Crystal	Space group	Theory	Result
Ba2GaVO6	Fm-3m, #225	GGA-PBEsol	shear modulus (Hill average) 95.57 GPa; Young's modulus (Hill average) 241.2 GPa; elastic constant C11 256.3 GPa; elastic constant C12 125.1 GPa; elastic constant C44 123.0 GPa
HfTa2NbC4	P4/mmm	r2SCAN meta-GGA	density of states within about 0.2 eV of the Fermi level 0.299 states/eV per atom
Mg4AuAg2	R-3m, #166	GGA-PBEsol	lowest optical phonon at the zone centre (negative if imaginary) 66.55 cm⁻¹; resistivity from phonons at 300 K (in the basal plane) 5.172 μΩ cm; resistivity from phonons at 300 K (along c) 10.38 μΩ cm; electron-phonon coupling constant λ 0.191; electrons' mean free path at 300 K 24.82 nm
SrAu2GeSn	Imm2	PET-OMat-S (machine-learned potential)	bulk modulus 56 GPa
PdNi3Si4	Amm2, #38	r2SCAN+rVV10	formation energy -0.41 eV per atom
HgAl2PbBr4	C2/m, #12	r2SCAN+SOC	formation energy -0.61 eV per atom
NbTiCN	R3m	GGA-PBEsol	lowest optical phonon at the zone centre (negative if imaginary) 184.1 cm⁻¹
Mg3VRh4	P4/mmm, #123	MACE-MPA-0 (machine-learned potential)	lowest optical phonon at the zone centre (negative if imaginary) 88.24 cm⁻¹